DFT results

the Pd-Ag-Zn compound Pd2AgZn6 [P-62m, no. 189] was studied in MACE-MPA-0 (machine-learned potential) (remark: without LO-TO splitting), where its ω_max(Γ) equals 184 cm-1.
Within rVV10, PdSe2Br2Cl4 [P-1, no. 2] (6 GPa) (remark: doubtful: the cells may differ in a second way, such as a distortion that only some of them made, so their differences needn't come from the stated change; without LO-TO splitting) is found to have an ω_max(Γ) of 372 cm-1.
Within GGA-PBEsol, RbNaZnF6 (rubidium sodium zinc fluoride) [P312, no. 149] (remark: doubtful: a missing or small moment may come from starting with too little spin, or none; without LO-TO splitting) is found to have an ω_max(Γ) of 471 cm-1.
Within PET-OMat-S (machine-learned potential), Sn2Ge3SeTe4 [Imm2, no. 44] (remark: without LO-TO splitting) is found to have an ω_max(Γ) of 168 cm-1.
Within optPBE-vdW, the Y-Ru compound YRu [P6_3/mmc, no. 194] (remark: without LO-TO splitting) is found to have an ω_max(Γ) of 303 cm-1.
the Co-Fe-Al compound Co2FeAl [Fm-3m, no. 225] (+1.5% strain along [111], no Poisson relaxation) was studied in SevenNet-0 (machine-learned potential) (remark: without LO-TO splitting), where its ω_max(Γ) equals 309 cm-1.
the Fe-Co-Sn compound Fe2CoSn3 [Cmmm, no. 65] was studied in r²SCAN (remark: without LO-TO splitting), where its ω_max(Γ) equals 266 cm-1.
Within HSE, NbGe2 (niobium digermanide) [I4/mmm, no. 139] (remark: without LO-TO splitting) is found to have an ω_max(Γ) of 222 cm-1.
Within GGA-PBEsol, BaMg2O3 (barium magnesium oxide) [Immm, no. 71] (remark: without LO-TO splitting) is found to have an ω_max(Γ) of 515 cm-1.
the Co-Cu-Pt compound CoCuPt8 [Cmmm, no. 65] was studied in r²SCAN (remark: without LO-TO splitting), where its ω_max(Γ) equals 228 cm-1.
Within Stillinger-Weber (force field), Cd3Hg3Se2S4 [Cm, no. 8] (remark: without LO-TO splitting) is found to have an ω_max(Γ) of 354 cm-1.
Within r2SCAN+D4, CuBC4N4 (copper(I) tetracyanoborate) [P-43m, no. 215] (uniaxial strain ε = -4.5% along [001]) (remark: without LO-TO splitting) is found to have an ω_max(Γ) of 2330 cm-1.